Crystal, Case, Theory, Remark, Result
clean (0001) face of Al2O3 in the alpha phase, "surface O atom (bonded to 5 Al; 2.2 Å below the adsorbate-free surface's top heavy atom; one of 2 alike) beside reacted SiF2 (split into Si (on O) and 2 × F (on Al)), areal coverage of 0.73 per square nanometer", r²SCAN ΔSCF on r²SCAN+rVV10 geometries, "its lab check passed, but had no case like this; other products may be lower", "core-level O 1s binding energy (from the vacuum level of the adsorbate-free surface, calibrated to one measured line) 535.71 eV; core-level O 1s binding-energy shift (relative to the substrate's own line) 0.37 eV; initial-state part of the O 1s shift (relative to the substrate's own line) 0.40 eV; final-state (screening) part of the O 1s shift (relative to the substrate's own line) -0.03 eV"
Bi migration along the Σ9 (221)[1-10] symmetrical tilt grain boundary in fcc Cu, -, DFT (PBEsol), the same calculation in r2SCAN missed its lab check; may depend on the cell's width, migration barrier of the pair of substitutional Bi and a vacancy on Cu sites (along [11-4]) 1.83 eV; migration barrier of the Bi interstitial or interstitialcy (along [1-10]) 0.55 eV
an isolated pair of neutral Kr and W atoms, "lowest electronic state found, relative to the separate atoms", scalar-relativistic ωB97M-V, "not checked against measurements; lacks spin-orbit coupling, which matters here", interaction energy (1.1 Å apart) 144.7 eV; interaction energy (1.2 Å apart) 95.29 eV; interaction energy (1.3 Å apart) 63.94 eV; interaction energy (1.4 Å apart) 42.98 eV; interaction energy (1.5 Å apart) 28.80 eV; interaction energy (1.6 Å apart) 19.30 eV
amorphous In-Ga-Zn oxide (In:Ga:Zn = 2:2:1), "O atom (bonded to 2 Ga and 1 Zn; 3.88 Å from the defect) at interstitial H (charge -1; as a hydroxyl; nearest metals Zn at 2.5 Å, Ga at 2.5 Å, In at 2.7 Å, Ga at 2.8 Å and Ga at 2.8 Å)", DFT (r2SCAN), "such values missed their lab check; a learned potential made the glass; metals trap two of the electrons, and in HSE06 such forms are almost never as stable as charge +1", quadrupole coupling C_Q of ¹⁷O 5.43 MHz; field-gradient asymmetry η 0.47
bare monoclinic HfO2(-111), "Hf atom (bonded to 4 N, and to 2 O of the surface) of intact adsorbed Hf(NMe2)4, coverage 0.76 per nm²", HSE06 ΔSCF on r²SCAN+rVV10 geometries, "its lab check passed, but had no case like this; less sure for a transition metal in a compound", core-level Hf 4f7/2 binding-energy shift (relative to the substrate's own line) -0.98 eV
"aqueous conversion of [Ge(C6H5O7)(OH)2(H2O)]⁻ (octahedral, singlet, ligand bound by 1 alcohol O and 2 carboxyl O, protonated at carboxyl O) to [Ge(C6H6O7)(OH)3]⁻ (trigonal bipyramidal, singlet, ligand bound by 1 alcohol O and 1 carboxyl O, protonated at carboxyl O ×2)", "balanced by liquid water; ligand, in any protonation state: citrate", r²SCAN-D4/SMD//B3LYP-D4 with no outer waters, not checked against measurements, standard Gibbs energy change at 25 °C 7.9 kJ/mol
α-cristobalite SiO2(101) at a surface fluorine coverage of 4.9 nm⁻², "C atom (bonded to H and 2 C; one of 3 alike) of intact adsorbed pyridine, areal coverage of 0.61 per square nanometer", PBEsol ΔSCF on r²SCAN+rVV10 geometries, "its lab check passed, but had no case like this", "core-level C 1s binding energy (from the vacuum level of the adsorbate-free surface, calibrated to one measured line) 291.74 eV"
the coincidence interface of C54 TiSi2(001) with Si-terminated 3C-SiC(111), "matched at 3:7 surface cells, rotated by 10.7°, SiC strained by 1.6% and 1%, with a the shortest axis and c the longest", r²SCAN+rVV10, the same calculation in r2SCAN missed its lab check; an idealized interface; its electronic or magnetic state is unsure, work of adhesion 3.23 J/m²; work of separation (each face keeping its interfacial atoms) 3.27 J/m²